Formula, Space group, Case, Theory, Remark, Result
wurtzite AlN with Mg on 8.33% of the cation sites and Si on 8.33% of the cation sites, -, "(0001) film at -1% biaxial strain, one quasi-random Al40Mg4Si4N48 cell, uniform polarization reversal through the layered hexagonal structure", LDA, the same calculation in r2SCAN+rVV10 missed its lab check; real films switch at far lower fields, "intrinsic switching field from the maximum slope of the energy path, forward 41.4 MV/cm; E_c,int from the path's maximum slope, backward direction 41.1 MV/cm"
pristine Rh(111) slab, -, "band of the symmetric Rh-Si stretch of SiH bonded to three Rh (one mode per cell) at the reacting site after the step SiH2Cl* → SiH2* + Cl* (earlier: SiH2Cl2 dissociates at its bond to Cl), 1.0 nm² per periodic cell", rev-vdW-DF2, the product may have lower forms, average length of the stretching bonds 2.302 Å
zinc-blende SiGe, F-43m, "Fe on Si's site, an ordered alloy, charge 0, spin 2, about C3v symmetry, nucleus: Si with 4 Ge at 2.40 to 2.42 Å, 3.88 Å from the atom with the most spin, mean of 3 alike", DD-PBE0 on HSE06 geometries, -, local spin population from Voronoi analysis 0.009 electrons
orthorhombic-phase (100) Hf0.5Zr0.5O2 on top of a-SiO2, -, "added N atom (bonded to 1 Si at 1.63 Å, 1 Hf at 2.05 Å and 1 Zr at 2.06 Å; 0.3 Å into the orthorhombic Hf0.5Zr0.5O2 from the interface) at an O vacancy with added N (charge -1; 0.3 Å into the orthorhombic Hf0.5Zr0.5O2 from the interface) in a stack", HSE06 ΔSCF, atoms' shifts narrowly missed their lab check; one small model of the interface; the alloy is an ordered stand-in, "core-level N 1s binding energy (from the valence band maximum of orthorhombic Hf0.5Zr0.5O2, calibrated to one measured line) 392.45 eV"
cubic O3Y2, "Ia-3, cubic", "complex of N substituting for O and N substituting for O, charge +2, spin 1, about C2 symmetry, nucleus: N with 1 N at 1.27 Å and 3 Y at 2.36 to 2.58 Å, part of the defect and with the most spin, mean of 2 alike", r2SCAN on HSE06 geometries, in a test radical the isotropic part was over 25% off the all-electron value, isotropic part of the nitrogen-14 hyperfine tensor 20.7 MHz; ¹⁴N anisotropic hyperfine constant b (A∥ = a + 2b) -11.0 MHz
Al on Si's site near the interface of pseudomorphic Si0.75Ge0.25 on Si(001), -, "2.1 Å into the Si0.75Ge0.25 from interface 1, site bonded to 4 Si", HISS, one site in one model; shallow levels aren't counted, lowest-energy charge state over the entire Si0.75Ge0.25 bandgap -1 e
amorphous In-Zn oxide (In:Zn = 1:3), -, "O atom (neighbours Zn at 1.87 Å (which has 3 O), Zn at 1.94 Å (4 O), Zn at 2.03 Å (4 O), Zn at 2.04 Å (4 O); 2.04 Å from the defect) at an O vacancy holding one H (charge 0; as H on metal; the missing O was bonded to 4 Zn; nearest metals Zn at 1.9 Å, Zn at 2.1 Å, Zn at 2.1 Å, Zn at 2.7 Å and Zn at 3.3 Å)", LAK on r2SCAN geometries, a learned potential made the glass; the structure isn't a minimum in HSE06; it may ionize in a larger cell; this form is never the stable one in HSE06, integrated s spin density within the atom's PAW sphere 0.004 electrons; spin-up minus spin-down p occupancy of the atom's PAW sphere 0.040 electrons
amorphous Si3N4 with 4.3 NH2 and 4.3 NH per nm², -, "band of the antisymmetric N-C stretch of CH3 bonded to N (mixed with the rock of CH3 bonded to N; the higher in wavenumber of 2 such; 3 modes per cell) at the reacting site after the step N-H* + Hf(NMe2)4 → N-Hf(NMe2)3* + HNMe2, 1.2 nm² cell", r2SCAN+rVV10, "one small patch, and a learned potential made the glass; the product may have lower forms", average length of the stretching bonds 1.456 Å; Cartesian IFC between the bonded atoms in the bond direction 19.5 eV/Å²; band composition (share of the assigned motion) 68 %